Task: estimate the PET-OMAD-S (machine-learned potential) result for Cr₂WMoN₄ (P3m1).
Answer: V/N 8.9 Å^3/atom

Q: What does PET-OMAD-S (machine-learned potential) give for Pd₆Ge₂Si (P-6)?
A: The C44 is 72.94 GPa.